Q: What does HSE06 give for monoclinic V2CoIrNi2Si6 in Pm (superlattice, 1/1 stacking)?
A: The volume per atom is 13.5 Å3/atom.

Q: What does PBEsol give for orthorhombic MnFeCo in Cmme (superlattice, 2/2 stacking)?
A: The volume per atom is 10.8 Å3/atom.